hexagonal La₂O₃ (space group P3̄m1), Au_La center by HSE06 (remark: a further charge may be stable) => lowest charge state that is stable -4 e
c-BN, Siᵢ center by DD-RSH-CAM (remark: a lower state may be missing; the guest may have taken a host atom's site; this method missed its lab check) => lowest charge state that is stable -1 e
Al₇BN₈ (space group Cm), Sc_Al center, an ordered alloy, on the 4b site with 4 N neighbours at a mean 1.90 Å by HSE06 (remark: the carriers may be the host's own; a charge may not be stable; a further charge may be stable) => lowest charge state that is stable -2 e
cubic BAs (space group F4̄3m), Rh_B center by HSE06 => lowest charge state that is stable -1 e
MgZnO₂ (space group Pmc2₁), Rh_Zn center, an ordered alloy by r²SCAN with HSE06 band edges => lowest charge state that is stable 0.00 e
alpha-Si₃N₄, Mnᵢ center by DD-RSH-CAM (remark: a lower state may be missing; this method missed its lab check) => lowest charge state that is stable -3 e
WO₃ (space group P2₁/c), Mn_W center by r²SCAN with HSE06 band edges (remark: the carriers may be the host's own; a further charge may be stable; this method missed its lab check) => lowest charge state that is stable -4 e
3R-MoS2 (space group R3m), Be on Mo's site by DD-RSH-CAM (remark: a charge may not be stable; a lower state may be missing; a further charge may be stable) => lowest charge state that is stable -2 e
zircon-type ZrSiO₄, Pᵢ center by DD-RSH-CAM (remark: a lower state may be missing; a charge may not be stable; the carriers may be the host's own; a further charge may be stable; this method missed its lab check) => lowest charge state that is stable -5 e
ordered inverse spinel Zn₂SnO₄ (space group P4₁22), Ru_Sn center by r²SCAN with HSE06 band edges (remark: a charge may not be stable; a further charge may be stable) => lowest charge state that is stable -1 e
InAlP₂ (space group P4̄m2), W_Al center by DD-RSH-CAM => lowest charge state that is stable -1 e
HfSiO₄ (space group I4₁/amd), Re_Hf center by DD-RSH-CAM (remark: the carriers may be the host's own; a charge may not be stable) => lowest charge state that is stable -3 e
GaAlSb₂ (space group P4̄m2), Pd_Al center, an ordered alloy by r²SCAN+rVV10 with HSE06 band edges (remark: a charge may not be stable; a further charge may be stable) => lowest charge state that is stable -2 e
orthorhombic Sb₂Se₃ (space group Pnma), Clᵢ center by r²SCAN+rVV10 with HSE06 band edges (remark: a lower state may be missing; a further charge may be stable) => lowest charge state that is stable -1 e
As2Se3 (space group C2/m), interstitial Al by DD-RSH-CAM (remark: a lower state may be missing; this method missed its lab check) => lowest charge state that is stable 0.00 e
ScAl₇N₈ (space group Cm), Mn_Sc center, an ordered alloy by DD-RSH-CAM (remark: this method missed its lab check) => lowest charge state that is stable -1 e
ceria (CeO2) (space group Fm-3m), Au on Ce's site by r²SCAN with HSE06 band edges (remark: a lower state may be missing) => lowest charge state that is stable -3 e
alpha-GeSe, Nb_Ge center by HSE06 => lowest charge state that is stable -1 e
zinc-blende ZnS (space group F-43m), interstitial Ta by DD-RSH-CAM (remark: a lower state may be missing; a further charge may be stable; this method missed its lab check) => lowest charge state that is stable -1 e
InAl₃P₄ (space group P4̄3m), K_In center, an ordered alloy by r²SCAN with HSE06 band edges (remark: a further charge may be stable) => lowest charge state that is stable -2 e
MgZnSe2 (space group P-4m2), Ir on Zn's site, an ordered alloy by HSE06 => lowest charge state that is stable -1 e
HfZrO₄ (space group Cmmm), Coᵢ center by HSE06 (remark: a lower state may be missing; a further charge may be stable; this method missed its lab check) => lowest charge state that is stable -1 e
rhombohedral Bi₂Te₃, Nb_Bi center by r²SCAN+rVV10 with HSE06 band edges (remark: a charge may not be stable; a further charge may be stable; this method missed its lab check) => lowest charge state that is stable -1 e
BiSbTe₃ (space group P2/m), Ga_Sb center, an ordered alloy by r²SCAN+rVV10 with HSE06 band edges (remark: a further charge may be stable; a charge may not be stable; a lower state may be missing; this method missed its lab check) => lowest charge state that is stable -2 e
ferroelectric LiNbO₃ (space group R3c), Fe_Li center by r²SCAN with HSE06 band edges (remark: a further charge may be stable; this method missed its lab check) => lowest charge state that is stable -1 e
α-Ga₂O₃ (space group R3̄c), Ptᵢ center by HSE06 (remark: a lower state may be missing; a further charge may be stable; this method missed its lab check) => lowest charge state that is stable 0.00 e
cristobalite-like GeSe₂ (space group I4̄2d), Te_Se center by HSE06 (remark: a charge may not be stable) => lowest charge state that is stable -2 e
Zn4SeS3 (space group P-43m), P on S's site, an ordered alloy by DD-RSH-CAM (remark: this method missed its lab check) => lowest charge state that is stable -1 e
MgZn₇Se₈ (space group F4̄3m), Sn_Se center, an ordered alloy, on the 16e site with 4 Zn neighbours at a mean 2.47 Å by HSE06 (remark: a further charge may be stable; a charge may not be stable) => lowest charge state that is stable -2 e
zinc-blende CdTe, Ru_Cd center by DD-RSH-CAM => lowest charge state that is stable -1 e
cubic ZnSe, Ba_Zn center by HSE06 => lowest charge state that is stable 0.00 e
yttrium aluminum garnet (Y₃Al₅O₁₂), Arᵢ center by r²SCAN with HSE06 band edges (remark: the carriers may be the host's own; a lower state may be missing; a further charge may be stable) => lowest charge state that is stable 0.00 e